DFT results

| Compound | Space group | Case | Method | Remark | Result |
|---|---|---|---|---|---|
| MgVO2 | C2/m | +1% uniaxial strain along [100] | DFT-HSE06 | - | cell volume per atom 9.6 Å^3/atom |
| Rb4K4Se3S | Pm, no. 6 | - | optB88-vdW | doubtful: it includes the strain energy of another functional's geometry | ΔH_mix relative to RbKS (Pnma) and RbKSe (Pnma) 2.066 meV atom⁻¹ |